Simulation summary

SnGePb4 in Cm / SCAN / density of states within about 0.2 eV of the Fermi energy: 0.197 states/eV per atom
La2TeS in R-3m / PBEsol / density of states within about 0.2 eV of the Fermi energy: 0.398 states/eV per atom / mean carrier speed at the Fermi energy: 3.755 10⁵ m/s
Al2Te3 (aluminium telluride) in I4_1md / M06-SX / onset energy of strong light absorption (abs. coeff. 10/μm): 3.440 eV / power reflection coefficient at 589 nm: 22.64 % / refractive index n (λ = 589 nm): 2.816 / extinction coefficient κ (λ = 589 nm): 0.000 / refractive index n (λ = 193 nm): 1.719 / extinction coefficient κ (λ = 193 nm): 2.461
zirconium vanadium antimonide (Zr6VSb2) in P-62m / PBEsol+DMFT / long-time d-shell moment in the paramagnet (maximum over sites): 0.266 μ_B / largest instantaneous d-shell magnetic moment: 1.928 μ_B / quasiparticle mass enhancement factor m*/m_b: 1.060
indium scandium nitride (In3Sc2N5) in C2/m / r2SCAN / unit cell dimension a: 10.71 Å / length of lattice vector b: 3.268 Å / cell length c: 7.979 Å / mass density: 6.859 g cm⁻³ / mean distance to the closest neighbouring atom: 2.278 Å / interaxial angle β in the conventional cell: 119.0 °
MgZrSi2O7 in C2 / G0W0+BSE / lowest direct exciton binding energy: 1.239 eV / lowest optically allowed excitonic transition energy: 6.394 eV / refractive index at λ = 589 nm from the Bethe–Salpeter equation: 1.782
SnGe2SSe5 in Cm, (001) in-plane biaxial strain of +2.4% / r2SCAN+D3(BJ) / energy relative to the unstrained structure: 12.35 meV per atom / average in-plane stress (σ_xx + σ_yy)/2 (tensile > 0): 3.410 GPa
Ba5Ga5Cd intermetallic in P-6m2 / AM05 (remark: doubtful: it includes the strain energy of another functional's geometry) / ΔH_f: -0.44 eV per atom
Ti6Nb3FeRu2 intermetallic in Cmmm, -4.5% [100] uniaxial strain, lateral dimensions fixed / r2SCAN / density of states within about 0.4 eV of the Fermi energy: 0.742 states/eV per atom / uniaxial stress (tension positive): -12.01 GPa
copper ruthenium silicide (CuRuSi2) in P4/mmm / PET-OMat-S (machine-learned potential) (remark: without LO-TO splitting) / highest Γ-point phonon frequency: 444 1/cm
rubidium lithium lead fluoride (RbLiPbF6) in P312, keeping the RbLiGeF6 lattice / HSE06 / mean distance to the closest neighbouring atom: 2.058 Å / ⟨d⟩ from the Pb site to its 6 NNs: 2.052 Å
Pt2CoPdNi4Si4 in Fmm2 / PBEsol / average volume per atom: 12.1 Å³ per atom
Gd2AgZn intermetallic in P4/mmm, (001) in-plane biaxial strain of +1% / PBEsol+U / magnetization M: 3.73 Bohr magnetons per atom
In2Ga2PSb3 in P3m1, -1.6% biaxial strain in the (0001) plane / r2SCAN / average volume per atom: 29.0 Å³ per atom
palladium germanide (Pd3Ge) in Fm-3m / PBEsol / density of states within about 0.2 eV of the Fermi energy: 0.466 states/eV per atom / mean carrier speed at the Fermi energy: 7.272 10⁵ m/s
MgCoSn2 in Cmcm / vdW-DF2 / density of states within about 0.2 eV of the Fermi energy: 0.566 states/eV per atom